Simulation summary

smithsonite (ZnCO3), at 3 GPa
functional: DFT-r2SCAN
lattice parameter along the a axis: 4.629 Å
c lattice constant: 14.77 Å
ρ: 4.557 g/cm³
average nearest-neighbour interatomic distance: 1.444 Å
shortest C nearest-neighbour distance: 1.283 Å
longest center-to-vertex distance in the C coordination polyhedron: 1.283 Å
measured: ZnCO3 (R-3c) at ambient pressure: density = 4.4 g/cm³ (298 K); ZnCO3 (calcite type (smithsonite), R-3c) at ambient pressure: a = 4.653, c = 15.025 Å (299 K, X-ray diffraction)

Sr2SiF8 (space group C2/m, #12), +2% uniaxial strain along [001]
functional: DFT-HSE06
lattice parameter along the a axis: 9.658 Å
lattice constant b: 7.396 Å
c lattice constant: 4.752 Å
ρ: 3.698 g/cm³
average nearest-neighbour interatomic distance: 1.936 Å
shortest Si nearest-neighbour distance: 1.656 Å

cinnabar-type HgO
functional: r²SCAN+D3(BJ)
lattice parameter along the a axis: 3.588 Å
c lattice constant: 8.761 Å
ρ: 11.05 g/cm³
average nearest-neighbour interatomic distance: 2.037 Å
measured: a = 3.577, c = 8.681 Å (trigonal), density = 11.14 g/cm³ (trigonal)

InSbO3 (space group R3m, #160), at 4.5 GPa
functional: DFT-r2SCAN
lattice parameter along the a axis: 5.907 Å
c lattice constant: 7.436 Å
ρ: 6.309 g/cm³
average nearest-neighbour interatomic distance: 2.010 Å
shortest Sb nearest-neighbour distance: 1.996 Å
longest center-to-vertex distance in the Sb coordination polyhedron: 1.996 Å

Mg2HfTiN4 (space group P2/m, #10)
functional: DFT-HSE06
lattice parameter along the a axis: 5.342 Å
lattice constant b: 3.090 Å
c lattice constant: 5.343 Å
ρ: 6.609 g/cm³
average nearest-neighbour interatomic distance: 2.142 Å
lattice parameter β (conventional cell): 109.4 deg

alpha-cristobalite GeO2 (space group P41212, #92)
functional: DFT-r2SCAN
lattice parameter along the a axis: 4.983 Å
c lattice constant: 7.114 Å
ρ: 3.935 g/cm³
average nearest-neighbour interatomic distance: 1.744 Å
shortest O nearest-neighbour distance: 1.744 Å
longest center-to-vertex distance in the O coordination polyhedron: 1.746 Å
measured: a = 4.99, c = 7.06 Å (α-cristobalite type); GeO2 (α, tetragonal, P42/mnm): density = 6.239 g/cm³ (293 K)

Cs2ZnF5 (space group P4/mmm, #123), +1% biaxial strain in the (001) plane
functional: DFT-r2SCAN
lattice parameter along the a axis: 6.491 Å
c lattice constant: 4.106 Å
ρ: 4.091 g/cm³
average nearest-neighbour interatomic distance: 2.219 Å
shortest Cs nearest-neighbour distance: 3.104 Å
longest center-to-vertex distance in the Cs coordination polyhedron: 3.245 Å

TiAuAl (space group P63/mmc, #194)
functional: DFT-r2SCAN
lattice parameter along the a axis: 4.418 Å
c lattice constant: 5.756 Å
ρ: 9.279 g/cm³
average nearest-neighbour interatomic distance: 2.660 Å
measured: a = 4.407, c = 5.829 Å (InNi2 type, annealed at 500 C, quenched, X-ray powder diffraction)